Simulation summary

## ilmenite-type ZnSiO3, Sb-on-Si substitution (SbSi), 1 out of 8
DFT-HSE06 results
theoretical maximum gap around the Fermi energy: 3.220 eV
theoretical energy gap between occupied and unoccupied states: 0.936 eV
net spin magnetisation per cell: 1 μ_B
maximum site-projected spin moment: 0.200 μ_B

## Zn5Se4Te [Imm2]
DFT-HSE06 results
theoretical maximum gap around the Fermi energy: 1.950 eV
theoretical energy gap between occupied and unoccupied states: 1.950 eV